## orthorhombic Mn-Ni-Ir compound Mn<sub>3</sub>NiIr<sub>4</sub> (space group Pmmm)
DFT (r2SCAN) results
EFG tensor eigenvalue V<sub>zz</sub> for Ni: 1.39 ×10²¹ V/m²
quadrupole asymmetry parameter for nickel: 0.28
magnitude of the Ni quadrupole coupling constant: 5.45 MHz
highest pure quadrupole resonance frequency of nickel: 2.76 MHz

## Sr2Ca6IrPt (space group Fm-3m)
DFT (r2SCAN) results
EFG tensor eigenvalue V<sub>zz</sub> for Sr: 0.00 ×10²¹ V/m²
EFG tensor eigenvalue V<sub>zz</sub> for Ca: -4.68 ×10²¹ V/m²
quadrupole asymmetry parameter for calcium: 0.00
magnitude of the Ca quadrupole coupling constant: 4.62 MHz
highest pure quadrupole resonance frequency of calcium: 0.990 MHz
EFG tensor eigenvalue V<sub>zz</sub> for Ir: 0.00 ×10²¹ V/m²

## NaBa3Os2O9 (space group P63/mmc)
DFT (r2SCAN) results
EFG tensor eigenvalue V<sub>zz</sub> for Na: 0.10 ×10²¹ V/m²
quadrupole asymmetry parameter for sodium: 0.00
magnitude of the Na quadrupole coupling constant: 0.251 MHz
highest pure quadrupole resonance frequency of sodium: 0.125 MHz

## Sc3ZrPt2 (space group Pmc21)
DFT (r2SCAN) results
EFG tensor eigenvalue V<sub>zz</sub> for Zr: -3.38 ×10²¹ V/m²
quadrupole asymmetry parameter for zirconium: 0.66
magnitude of the Zr quadrupole coupling constant: 14.4 MHz
highest pure quadrupole resonance frequency of zirconium: 4.03 MHz

## orthorhombic C<sub>3</sub>H<sub>8</sub>ON<sub>2</sub> (space group Fdd2)
r²SCAN+rVV10 results
EFG tensor eigenvalue V<sub>zz</sub> for O: -12.2 ×10²¹ V/m²
quadrupole asymmetry parameter for oxygen: 0.87
magnitude of the O quadrupole coupling constant: 7.57 MHz
highest pure quadrupole resonance frequency of oxygen: 2.05 MHz
EFG tensor eigenvalue V<sub>zz</sub> for N: -9.32 ×10²¹ V/m²
quadrupole asymmetry parameter for nitrogen: 0.30

## YPt2Zn2 (space group P21/m)
DFT (r2SCAN) results
EFG tensor eigenvalue V<sub>zz</sub> for Y: -6.57 ×10²¹ V/m²
quadrupole asymmetry parameter for yttrium: 0.67

## La2ScAgO (space group P4/mmm)
DFT (r2SCAN) results
EFG tensor eigenvalue V<sub>zz</sub> for La: -3.15 ×10²¹ V/m²
quadrupole asymmetry parameter for lanthanum: 0.18
magnitude of the La quadrupole coupling constant: 15.7 MHz
highest pure quadrupole resonance frequency of lanthanum: 3.35 MHz
EFG tensor eigenvalue V<sub>zz</sub> for Sc: -9.80 ×10²¹ V/m²
quadrupole asymmetry parameter for scandium: 0.00

## triclinic Y<sub>6</sub>CrGe<sub>2</sub>S<sub>14</sub> (space group P1)
DFT (r2SCAN) results
EFG tensor eigenvalue V<sub>zz</sub> for Cr: -6.12 ×10²¹ V/m²
quadrupole asymmetry parameter for chromium: 0.16
magnitude of the Cr quadrupole coupling constant: 22.2 MHz
highest pure quadrupole resonance frequency of chromium: 11.2 MHz